Simulation summary

compound & symmetry & method & remark & CoSn₂–CoPb₂ mixing energy (I4/mcm endmembers as reference) [meV per atom] \\
\hline
orthorhombic CoSnPb & Ima2, orthorhombic & PET-OMat-S (machine-learned potential) & doubtful: the cell and its end members may not have kept one structure & 32.38 \\